Simulation summary

Compound	Space group	Case	Theory	Result
Ga3AlSb4	P-43m	holes	HSE06 + SOC	Seebeck coefficient (1e+18 cm⁻³ doping, 300 K) 396 μV/K; Seebeck coefficient (1e+19 cm⁻³ doping, 300 K) 207 μV/K; Seebeck coefficient (1e+20 cm⁻³ doping, 300 K) 70 μV/K
silver manganese tin sulfide Ag₂MnSnS₄	Pmn2₁, No. 31	-	r2SCAN	1D u_rms(Ag) at 0 K 0.057 Å; 1D u_rms(Mn) at 0 K 0.053 Å; 1D u_rms(Sn) at 0 K 0.041 Å; 1D u_rms(S) at 0 K 0.056 Å
BaMo2O3(PO4)(P2O7)	Cc	-	r2SCAN+U and HSE06	maximum thickness-shear electromechanical coupling coefficient k² 0.5 %; largest thin-film piezoelectric coefficient e31,f 0.15 C/m²; highest piezoelectric harvester figure of merit 0.2 GPa
rubidium platinum sulfide RbPt₂S₃	R3̄m, No. 166	-	r2SCAN	phonon free energy at 50 K 36 meV per atom; phonon free energy at 100 K 32 meV per atom; phonon free energy at 200 K 12 meV per atom; phonon free energy at 298 K -18 meV per atom; phonon free energy at 600 K -151 meV per atom; phonon free energy at 1000 K -386 meV per atom